We ran HSE on SnPb5O8 in P-1 (remark: doubtful: it includes the strain energy of another functional's geometry) and found that its energy of mixing from Sn3O4 and Pb3O4 in the P21/c structure is -104.8 meV/atom.